Compound; System; Theory; Remark; Result
a-SiO2 with an OH site density of 4.1 sites/nm²; "reaction O-H* + Ru(tmm)(CO)3 → O-Ru(CO)3(tmm·H)* (Ru(tmm)(CO)3 = tricarbonyl(trimethylenemethane)ruthenium) at a full inhibitor layer of (dimethylamino)trimethylsilane (bound by SiMe3(NMe2) + H* → SiC3H9* + C2H7N; 2.8 per nm²), less one molecule per cell,, in-plane cell area 1.45 nm², pressure of the gas 10 Pa"; transition-state theory on r2SCAN+rVV10; "not checked against measurements; one patch of a glass that a learned potential made; the product can fall back, so it assumes a further step that takes 1 s; the slab has a lower form; with estimated vibrations"; "log10 of the net turnover frequency in s⁻¹ at 150 °C, neglecting competing reactions -13.8; log10 of the net turnover frequency in s⁻¹ at 250 °C, neglecting competing reactions -13.3; log10 of the net turnover frequency in s⁻¹ at 350 °C, neglecting competing reactions -13.4"
bare W(110) surface; "reaction [C2H5S]* + Hf(NMe2)4 → NMe2* + [C2H5S]Hf(NMe2)3 (Hf(NMe2)4 = tetrakis(dimethylamido)hafnium) at a full inhibitor layer of diethyl sulfide (bound by Et2S → C2H5S* + C2H5*; 2.7 per nm²), less one molecule per cell,, in-plane cell area 1.48 nm², pressure of the gas 10 Pa"; transition-state theory on optB88-vdW//r2SCAN+rVV10; "not checked against measurements; from a constrained structure, not a true saddle; the products lie above the transition state; with estimated vibrations"; "log10 of the net turnover frequency in s⁻¹ at 150 °C, neglecting competing reactions -9.6; log10 of the net turnover frequency in s⁻¹ at 250 °C, neglecting competing reactions -9.1; log10 of the net turnover frequency in s⁻¹ at 350 °C, neglecting competing reactions -8.7"
clean TiN (100) facet; "reaction MoCl5 → MoCl4* + Cl* at a full inhibitor layer of hexafluoroacetylacetone (enol) (bound by Hhfac → C5HO2F6* + ½ H2; 2.8 per nm²), in-plane cell area 1.78 nm², pressure of the gas 10 Pa"; transition-state theory on optB88-vdW//r2SCAN+rVV10; "not checked against measurements; a product has no bond to the surface, and might desorb; an unconfirmed saddle; other bonds change too; the adsorbed precursor is ionized, so this holds only at about one per cell; the product can fall back, so it assumes a further step that takes 1 s; with estimated vibrations"; "log10 of the net turnover frequency in s⁻¹ at 250 °C, neglecting competing reactions -7.6; log10 of the net turnover frequency in s⁻¹ at 400 °C, neglecting competing reactions -8.5; log10 of the net turnover frequency in s⁻¹ at 550 °C, neglecting competing reactions -9.6"
amorphous Si3N4 surface with 4.3 NH2 nm⁻² and 4.3 NH nm⁻²; "reaction N-[C3H7Cl2Si]* + Hf(NMe2)4 → N-Hf(NMe2)3* + [C3H7Cl2Si]NMe2 (Hf(NMe2)4 = tetrakis(dimethylamido)hafnium) at a full inhibitor layer of trichloro(propyl)silane (bound by Si(nPr)Cl3 + H* → SiC3H7Cl2* + HCl; 2.6 per nm²), less one molecule per cell,, in-plane cell area 1.16 nm², pressure of the gas 10 Pa"; transition-state theory on r2SCAN+rVV10; "not checked against measurements; a higher saddle may lie on the way; from a constrained structure, not a true saddle; its edge-sharing tetrahedra may be unusually reactive; one patch of a glass that a learned potential made; the separated products may be too high; the slab has a lower form; with estimated vibrations"; "log10 of the net turnover frequency in s⁻¹ at 150 °C, neglecting competing reactions -32.9; log10 of the net turnover frequency in s⁻¹ at 250 °C, neglecting competing reactions -27.9; log10 of the net turnover frequency in s⁻¹ at 350 °C, neglecting competing reactions -24.5"
bare Ru(0001) surface; "reaction RuCpEt(CO)2 → C9H9O2Ru* + H* (by C-H scission; RuCpEt(CO)2 = dicarbonyl(cyclopentadienyl)(ethyl)ruthenium), in-plane cell area 1.01 nm², pressure of the gas 10 Pa"; transition-state theory on r2SCAN+rVV10; "this method missed its lab check on sticking probabilities; a lower path may exist; with estimated vibrations"; "log10 of the net turnover frequency in s⁻¹ at 150 °C, neglecting competing reactions 4.2; log10 of the net turnover frequency in s⁻¹ at 250 °C, neglecting competing reactions 4.2; log10 of the net turnover frequency in s⁻¹ at 350 °C, neglecting competing reactions 4.1; log10 of the net turnover frequency in s⁻¹ at 450 °C, neglecting competing reactions 4.1"
a-Al2O3 with an OH site density of 7.2 sites/nm²; "reaction O-H* + MoCl5 → O-MoCl4* + HCl at a full inhibitor layer of pivalic acid (bound by tBuCOOH + OH* → C5H9O2* + H2O; 3.6 per nm²), in-plane cell area 1.11 nm², pressure of the gas 10 Pa"; transition-state theory on optB88-vdW//r2SCAN+rVV10; "not checked against measurements; from a constrained structure, not a true saddle; one patch of a glass that a learned potential made; the final products' energy is unknown; the slab has a lower form; with estimated vibrations"; "log10 of the net turnover frequency in s⁻¹ at 250 °C, neglecting competing reactions -41.7; log10 of the net turnover frequency in s⁻¹ at 400 °C, neglecting competing reactions -33.0; log10 of the net turnover frequency in s⁻¹ at 550 °C, neglecting competing reactions -27.4"
a-HfO2 with an OH site density of 6.7 sites/nm²; "reaction O-H* + HfCp(NMe2)3 → O-Hf(C5H5)(NMe2)2* + HNMe2 (HfCp(NMe2)3 = (cyclopentadienyl)tris(dimethylamido)hafnium) at a full inhibitor layer of pyrrole (bound by pyrrole + OH* → C4H4N* + H2O; 3.3 per nm²), in-plane cell area 1.19 nm², pressure of the gas 10 Pa"; transition-state theory on HSE06-D3(BJ)//r2SCAN+rVV10; "not checked against measurements; a surface atom is drawn up, over an unknown barrier; one patch of a glass that a learned potential made; other bonds change too; with estimated vibrations"; "log10 of the net turnover frequency in s⁻¹ at 150 °C, neglecting competing reactions -14.3; log10 of the net turnover frequency in s⁻¹ at 250 °C, neglecting competing reactions -12.9; log10 of the net turnover frequency in s⁻¹ at 350 °C, neglecting competing reactions -12.0"